Calculated properties

formula & space group & system & functional & remark & E_f [eV] \\
\hline
Ge2C & P21 & V_Ge× (next to 2 C), germanium-rich, 24 atoms/cell & optB86b-vdW & doubtful: it includes the strain energy of another functional's geometry & 1.00 \\